{"compound": "Ni3Sn", "space_group": "Fm-3m, no. 225", "method": "optB88-vdW", "DOS within ~0.2 eV of E_F [states/eV per atom]": 0.688, "mean Fermi velocity ⟨v_F⟩ [10⁵ m/s]": 4.743}
{"compound": "NbNi2Sn", "space_group": "Fm-3m, no. 225", "method": "DFT-LDA", "DOS within ~0.2 eV of E_F [states/eV per atom]": 0.576, "mean Fermi velocity ⟨v_F⟩ [10⁵ m/s]": 4.065, "G_H [GPa]": 43.85, "polycrystalline Young's modulus (Hill) [GPa]": 122.9, "C11 [GPa]": 227.3, "C12 [GPa]": 195.8}
{"compound": "CaF6Re", "space_group": "R-3, no. 148", "system": "-1.6% strain applied along the [0001] axis", "method": "SevenNet-0 (machine-learned potential)", "remark": "doubtful", "mean atomic volume [A^3/atom]": 19.2}
{"compound": "MgPb3SnTe5", "space_group": "R-3m, no. 166", "system": "ordered R3m structure with 14% unlike-atom pairs", "method": "MACE-MPA-0 (machine-learned potential)", "bulk modulus B_0 [GPa]": 39}